Q: What does r2SCAN give for Ba3SrAl8 (space group R3m)?
A: The K0 is 46 GPa.

Q: What does RPBE give for the (010) surface of Cu3SeBr2 (space group Imm2) (remark: on (010), next to Cu, at a higher saddle than the lowest, with the bond at 1.46 Å)?
A: The RPBE transition-state energy for O2 dissociation is 1.42 eV.

Task: estimate the r2SCAN result for LiNiSn (space group F-43m).
Answer: average volume per atom 17.2 Å³ per atom

Q: What does r2SCAN give for LiTiAl6 (space group P4/mmm) (face: (0 0 1))?
A: The average surface energy of the equilibrium crystal shape is 1.05 J/m2, the particle flatness (Wulff model) is 1.17, the equilibrium crystal shape (ECS) elongation is 1, the Wulff shape sphericity Ψ is 0.91, the E_form (5 nm NP) is -0.115 eV atom⁻¹ and the A({001})/A_total from the Wulff construction is 13 %.

Q: What does r2SCAN give for the Pd13Tl3(011) surface (space group Amm2)?
A: The adsorption energy of the undissociated H2O molecule with the r²SCAN meta-GGA is -0.48 eV.

Task: estimate the HSE06+D3 result for SiSe (space group Cmcm).
Answer: computed minimum vertical gap between the valence and conduction bands 0.50 eV, computed Eg^SOC 0.42 eV, calculated density 3.79 g cm⁻³ and energy relative to competing phases 47 meV atom⁻¹

Q: What does HSE06 give for TlHo3(AsO4)4 (space group Pmmn) (remark: 4f levels left out)?
A: The computed Eg is 4.17 eV.

Q: What does r2SCAN give for Na10TaGaP6 (space group P2_1/c)?
A: The average volume per atom is 21.7 Å³ per atom.

Task: estimate the r2SCAN result for Pb7HgCr8O32 (space group P1).
Answer: average volume per atom 14.6 Å³ per atom

Q: What does HSE06 give for Ge3As2Te6 (space group P63mc)?
A: The computed minimum vertical gap between the valence and conduction bands is 0.65 eV.

Task: estimate the an optimally tuned hybrid (PBE-based, with a spin-orbit correction) result for Sc6WO12 (space group R-3).
Answer: computed difference between the minimum direct gap and the fundamental gap with the optimally tuned hybrid functional 0.07 eV

Q: What does r2SCAN give for HfTaBi (space group P4/nmm)?
A: The modulus of rigidity (G) is 17 GPa and the Young modulus is 44 GPa.